Task: estimate the LDA result for NiRu3 [Pmm2].
Answer: density of states N(E) averaged over approximately EF ± 0.2 eV 1.027 states/eV per atom and ⟨vF⟩ 3.491 10⁵ m/s